reaction AlH$_{2}$* + CuCl* → AlH$_{2}$Cl* + Cu* on the Al-terminated θ-CuAl$_{2}$(001) surface | rev-vdW-DF2 (remark: the saddle is only one stage's, and another may be higher; DFT didn't follow the whole path) | stretched Cu-Cl bond length in the TS geometry (bond breaking) 2.16 Å | TS Al···Cl distance (bond formation) 3.28 Å | rigid-slab imaginary frequency at the first-order saddle point, given as a positive number 54 1/cm | q$_{ads}$(TS), net Bader charge -1.54 e | zero-point energy contribution to the forward activation barrier 0.00 eV
the 180° domain wall on (010) in polar orthorhombic (Pca21) ZrO2, with the tetragonal pattern kept and the polar layers in register, at +1% biaxial strain across the polar axis | r²SCAN+rVV10 (remark: not checked against measurements) | wall energy 287.8 mJ/m² | barrier to translate the whole wall by one step with each O remaining in its original cation tetrahedron 14.5 mJ/m² | lattice depinning field of a rigid domain wall at 0 K for the path keeping oxygen in its cation tetrahedron 1.3 MV/cm | polarization discontinuity across the wall, O retained in its cation tetrahedron 99.8 μC cm⁻² | expansion normal to the domain wall 9 pm
amorphous Si3N4 with 4.3 NH2 and 4.3 NH per nm², reaction MoO2Br2 → MoO2Br2* (in which the surface's Si-N bond parts), 1.16 nm² cell | rev-vdW-DF2//r²SCAN+rVV10 (remark: not checked against measurements; its edge-sharing tetrahedra may be unusually reactive; one patch of a glass that a learned potential made; the slab has a lower form) | energy change from isolated reactants to adsorbed products, surface annealed -1.27 eV
amorphous SiO2 with 4.1 OH per nm², carrying the product of O-H* + Ru(EtCp)(dmpd) → O-Ru(EtCp)* + Hdmpd, reaction Ru(EtCp)* + H2 → RuH* + EtCpH, 1.45 nm² cell, gas at 10 Pa | transition-state theory on r²SCAN+rVV10 (remark: not checked against measurements; a structure isn't fully relaxed; one patch of a glass that a learned potential made; the precursor's own reaction is doubtful; the reference surface isn't in its lowest form; the reference surface relaxed to a lower form; the slab has a lower form; with estimated vibrations) | E$_{A}$ (Arrhenius) for volatile product desorption at 250 °C 3.76 eV | lg(A/s⁻¹), desorption of the gaseous product, T = 250 °C 19.3 | base-10 logarithm of the product desorption rate constant in s⁻¹ at 250 °C -17.0